DFT results

At the HSE06 hybrid DFT level, Ti4CoAl3 (space group Cm) shows a mean density of states in a window of roughly ±0.2 eV centred on EF of 0.519 states/eV per atom.

According to GGA-PBEsol, Fe5Cu2Ni (space group R-3m) has a mean density of states in a window of roughly ±0.2 eV centred on EF of 1.243 states/eV per atom, a spin polarization near EF of -73.73 % and a maximum spin magnetic moment on a single atom of 2.610 μB.

According to DFT-LDA, Ti2Se3 (space group R-3m) has a mean density of states in a window of roughly ±0.2 eV centred on EF of 0.932 states/eV per atom.

According to HSE06 hybrid DFT, Sn2Te3 (tin telluride) (space group R-3m) (ε_biax = +3% in the (0001) plane, all other strains zero) has a mean density of states in a window of roughly ±0.2 eV centred on EF of 0.281 states/eV per atom.

According to HSE06 hybrid DFT, SnMoS2Se2 (space group Pm) (external pressure of 8 GPa) has a mean density of states in a window of roughly ±0.2 eV centred on EF of 0.337 states/eV per atom.

At the DFT-LDA level, Zr4As3O (space group Cmmm) shows a mean density of states in a window of roughly ±0.2 eV centred on EF of 0.472 states/eV per atom.

At the GGA-PBEsol level, Zr6AlGaP (space group P-6) shows a mean density of states in a window of roughly ±0.2 eV centred on EF of 0.996 states/eV per atom.

According to r²SCAN-L, intermetallic WCu3 (space group Fm-3m) has a mean density of states in a window of roughly ±0.2 eV centred on EF of 0.616 states/eV per atom and a Fermi velocity averaged over the Fermi surface of 3.330 10⁵ m/s.

At the r2SCAN meta-GGA level, Pt3Ni4Si (space group P4/mmm) (at 9 GPa) shows a mean density of states in a window of roughly ±0.2 eV centred on EF of 0.724 states/eV per atom, a spin polarization near EF of -40.73 % and a maximum spin magnetic moment on a single atom of 0.862 μB.

At the vdW-DF3-opt1 level, intermetallic WMo8 (space group I4/mmm) shows a mean density of states in a window of roughly ±0.2 eV centred on EF of 0.629 states/eV per atom.

According to GGA-PBEsol, Hg3WN4 (mercury tungsten nitride) (space group I-42m) has a mean density of states in a window of roughly ±0.2 eV centred on EF of 0.141 states/eV per atom.

At the HSE06 hybrid DFT level, Y2Pt5Si2 (yttrium platinum silicide) (space group P4/mmm) (remark: doubtful) shows a mean density of states in a window of roughly ±0.2 eV centred on EF of 0.289 states/eV per atom.